1. reaction Ir(cod)(Cp)* → Ir(Cp)* + cod* on Ir(211), cod: 1,5-cyclooctadiene: optB88-vdW//rev-vdW-DF2 (remark: this method puts whole depositions too far uphill) surface reaction energy ΔE, each adsorbate in its own cell -3.35 eV
2. gas-phase reaction Zn(acac)2(AsH3) → Zn(acac)2 + AsH3, acac: acetylacetonato: PBE0-D3(BJ) (remark: a ligand is only loosely held) Zn-As bond distance to the departing ligand in the reactant complex 3.904 angstrom, total Wiberg-Mayer bond index to the leaving ligand 0.00, q_Bader(LG), reactant (LG = leaving group) 0.00 e, De (frozen fragment geometries) 19 kJ mol⁻¹
3. Si, substitutional Co, charge -2, spin 3/2, about Td symmetry, nucleus: Si with 4 Si at 2.36 Å, 5.44 Å from the atom with the most spin, mean of 6 alike: DD-PBE0 on HSE06 geometries (remark: sensitive to the k-mesh) local spin population from Voronoi analysis 0.001 electrons
4. amorphous InGaZnO4, O atom (bonded to 2 Ga and 1 Zn; 3.84 Å from the defect) at an O vacancy holding two H (charge +2; as one H on metal and a hydroxyl; the missing O was bonded to 2 Ga and 1 Zn; nearest metals Ga at 1.8 Å, Ga at 1.9 Å, Zn at 2.5 Å, Zn at 3.9 Å and Ga at 3.9 Å): DFT-r2SCAN (remark: not checked against measurements; a learned potential made the glass; without the cell's charged background, about 0.2 eV higher per unit of positive charge; with the core hole its sign may differ) initial-state ΔBE(O 1s) vs. the O mean in the defect-free film 0.39 eV, initial-state ΔBE(O 1s) vs. the same atom without the defect -0.30 eV
5. a-SiO₂ slab with 4.1 surface OH per nm², reaction [C5H12O2Si]H* + RuO4 → [C5H12O2Si]ORuO2(OH)* at a full inhibitor layer of trimethoxy(propyl)silane (bound by Si(nPr)(OMe)3 + H* → SiC5H13O2* + CH4O; 2.8 per nm²), less one molecule per cell,, 1.45 nm² cell: rev-vdW-DF2//r2SCAN+rVV10 (remark: not checked against measurements; one patch of a glass that a learned potential made; the slab has a lower form) TS energy relative to separated reactants 0.37 eV, transition-state energy relative to the adsorbed state 0.92 eV, ΔE, separated reactants → adsorbed products -1.37 eV
6. an O dangling bond (backed by one Si) near the interface of SiO2 on Si(001) under 1.5% biaxial compression, 5.4 Å into the amorphous SiO2 from interface 1: DFT-r2SCAN (remark: one site in one model; shallow levels aren't counted; a nearby site is lower; a lower state of another sort isn't counted) stable charge state throughout the Si band gap -1 e
7. SiMe3(NMe2) adsorbed on β-Si3N4(0001) with 6.0 OH and 6.0 NH per nm², coverage 0.67 per nm², intact: r2SCAN+rVV10 (remark: the surface is metastable, as it has a lower form) total Bader charge summed over the adsorbate atoms, net of nuclear charge 0.13 e, vacuum level shift upon adsorption -0.91 eV
8. gas-phase dissociative electron attachment e⁻ + InMeF2 → InF2 + CH3⁻: PBE0-D3(BJ)//ωB97X-D3(BJ) (remark: not checked against measurements) thermochemical threshold Eth(0 K) 2.69 eV